First-principles data

Ti2VS2Se4 [P3m1]
functional: mBEEF
net magnetic moment: 0.1 μB/atom

Ba2 Hf1 O4 [I4/mmm]
functional: r2SCAN
density: 7.339 g/cm³
mean distance to the nearest neighbour: 2.250 Å
lattice constant a: 4.166 Å
lattice constant c: 13.48 Å
mean distance from the Hf site to its 6 nearest neighbours: 2.090 Å

S12 W1 Y6 [R-3]
functional: r²SCAN+rVV10
remark: doubtful: it includes the strain energy of another functional's geometry
formation energy: -2.0 eV/atom

pyrochlore Lu₂Os₂O₇
functional: MACE-MPA-0 (machine-learned potential)
bulk modulus: 180 GPa

orthorhombic ZnGeN₂ [Pna2₁]
functional: mBJ
mean electron effective mass: 0.25 m_e

Fe3 Pd1 [Pmmn]
functional: HSE06
density of states within about 0.2 eV of the Fermi level: 0.416 states/eV per atom
spin polarisation near the Fermi level: -44.95 %
largest spin moment on one atom: 3.410 μB

Ba2 O1 S1 [Pmma], ordered, space group P2/m, 50% unlike pairs
functional: SevenNet-l3i5 (machine-learned potential)
remark: doubtful: a label or description may not fit the structure that was computed
energy relative to the Pnnm order: -4.089 meV/atom

Hf3 Pt1 [Pm-3n]
functional: HSE06
remark: doubtful: it includes the strain energy of another functional's geometry
formation energy: -0.6 eV/atom

Hg7Se5Te2 [R3m], +0.75% biaxial strain in the (0001) plane
functional: r2SCAN
strain normal to the (0001) plane: -0.639 %

I3 Ir1 [C2/m]
functional: r²SCAN+rVV10
bulk modulus: 24 GPa

C48H20Cl4 [P-1], at 4 GPa
functional: HSE06+D3(BJ)
calculated band gap: 2.3 eV

Cd1 Cu2 S1 Se3 Si1 [Cm]
functional: PBEsol+SOC
calculated band gap: 0.5 eV

N2 O5 Zr4 [I4cm], biaxially strained by +1% in the (110) plane
functional: PBEsol
lowest optical phonon at the zone centre (negative if imaginary): 124.5 cm⁻¹
mean electronic relative permittivity: 6.588
long-wavelength refractive index (mean over directions): 2.567

IrRh7 [Fm-3m]
functional: PET-MAD-S 1.6 (machine-learned potential)
remark: without LO-TO splitting
highest zone-center phonon frequency: 234 cm-1

Ba3 O7 Sc2 [I4/mmm]
functional: AM05
remark: doubtful: it includes the strain energy of another functional's geometry
formation energy: -2.7 eV/atom

Ni1 Pt1 Se2 [Pnnm]
functional: MS-B86bl
formation energy: 0.0 eV/atom

Ag1 Ca2 Li1 P2 [P-6m2]
functional: SOGGA11
remark: doubtful
mean electronic relative permittivity: 10.69
long-wavelength refractive index (mean over directions): 3.269

ordered Nb₀.₇₅Ta₀.₂₅Ru [P4/mmm]
functional: MS-PBEl
remark: doubtful: it includes the strain energy of another functional's geometry
formation energy: -0.3 eV/atom

Co3 Pd1 [P-6m2]
functional: PET-OMat-S (machine-learned potential)
shear modulus (Hill average): 81.92 GPa
Young's modulus (Hill average): 213.2 GPa
elastic constant C11: 302.5 GPa
elastic constant C12: 135.8 GPa
elastic constant C13: 103.7 GPa
elastic constant C33: 318.7 GPa

BaCoZnAl [R3m]
functional: CHGNet 0.3.0 (machine-learned potential)
volume: 23 Å³/atom

RuAsSe [P21], +1% biaxial strain in the (001) plane
functional: r2SCAN
energy relative to the unstrained cell: 3.568 meV/atom
mean in-plane stress, positive in tension: 3.297 GPa

Al2 As1 In1 N2 [P3m1]
functional: AM05
density of states within about 0.2 eV of the Fermi level: 0.110 states/eV per atom

Mg1 Na1 Rb1 Te2 [I-4m2]
functional: PET-MAD-S 1.6 (machine-learned potential)
lowest optical phonon at the zone centre (negative if imaginary): 42.31 cm⁻¹

Mg1 S1 Se1 Sn1, freestanding sheet, under an in-plane biaxial strain of +2.25%
functional: HSE06
remark: doubtful
electron affinity: 4.3 eV

Mg1 Pb3 S4 [P4/mmm], biaxially strained by +2% in the (001) plane
functional: HSE06
calculated smallest direct gap: 0.894 eV
hole mass (harmonic mean over directions): 0.154 m_e
energy relative to the unstrained cell: 8.123 meV/atom
mean in-plane stress, positive in tension: 2.551 GPa

Na3 Zn1 [Fm-3m]
functional: PBEsol
density of states within about 0.2 eV of the Fermi level: 0.426 states/eV per atom
mean Fermi velocity: 8.147 10⁵ m/s
shear modulus (Hill average): 3.91 GPa
Young's modulus (Hill average): 10.64 GPa
elastic constant C11: 13.81 GPa
elastic constant C12: 12.16 GPa

S [P3₂21], biaxially strained by +3% in the (11-20) plane
functional: HSE06+D3
calculated smallest direct gap: 3.298 eV
hole mass (harmonic mean over directions): 1.513 m_e
energy relative to the unstrained cell: 9.944 meV/atom
mean in-plane stress, positive in tension: 1.996 GPa

Ag2 Cu1 P1 Te4 [I-4]
functional: PET-MAD-S 1.6 (machine-learned potential)
bulk modulus: 47 GPa

As4 Hf2 Ni4 Zr1 [I-42m]
functional: PBEsol
hole mass (harmonic mean over directions): 0.563 m_e

Fe2 Nb3 V3 [Fmmm], ordered, space group Fmmm, 50% unlike pairs
functional: r2SCAN
formation energy: 0.1 eV/atom

Ag2 Al2 Ni1 Rh1 Ti2 [P-4m2]
functional: r2SCAN
density of states within about 0.4 eV of the Fermi level: 0.601 states/eV per atom

Co2 Mn1 [Fd-3m], at the lattice parameters of TiCo₂
functional: PBEsol
density of states within about 0.2 eV of the Fermi level: 1.106 states/eV per atom
spin polarisation near the Fermi level: -57.28 %
shear modulus (Hill average): 67.51 GPa
Young's modulus (Hill average): 179.8 GPa
elastic constant C11: 234.7 GPa
elastic constant C12: 149.3 GPa